| compound | space group | functional | highest principal refractive index at 1310 nm |
|---|---|---|---|
| KBe2(BO3)F2 (potassium fluoroboratoberyllate) | R-3c | r²SCAN with the gap of HSE06, with independent particles | 1.48 |
| Ba2Cu2S3 | C2/m | r²SCAN with the gap of HSE06, with independent particles | 2.59 |
| As2GaK2Na | Ibam | r²SCAN with the gap of HSE06, with independent particles | 2.85 |
| KLaSe2 | R-3m | r²SCAN with the gap of HSE06, with independent particles | 2.29 |
| AgAlTeS | I212121 | r²SCAN with the gap of HSE06, with independent particles | 2.56 |
| AgAlSSe | I212121 | r²SCAN with the gap of HSE06, with independent particles | 2.39 |
| CaI2 (calcium diiodide) | P-3m1 | r²SCAN with the gap of HSE06, with independent particles | 1.98 |
| T2-Al2C2Mg | - | r²SCAN with the gap of HSE06, with independent particles | 2.78 |
| Cu2In2MgS5 | Cm | r²SCAN with the gap of HSE06, with independent particles | 2.63 |
| LaAs2 (lanthanum diarsenide) | P21/c | r²SCAN with the gap of HSE06, with independent particles | 4.28 |
| AuInMg2S4 | Cm | r²SCAN with the gap of HSE06, with independent particles | 2.43 |
| Be3O4Sr | P-62c | r²SCAN with the gap of HSE06, with independent particles | 1.71 |
| Be2N2Sr | I4/mcm | r²SCAN with the gap of HSE06, with independent particles | 2.16 |
| BaCuScTe3 | Cmcm | r²SCAN with the gap of HSE06, with independent particles | 3.15 |